With N12, we obtain for KVHFCl₂ [Pmmm] (remark: doubtful: it includes the strain energy of another functional's geometry) a mixing enthalpy with respect to P4/mmm KVF₂Cl₂ and P4/mmm KVH₂Cl₂ of -11.42 meV/atom.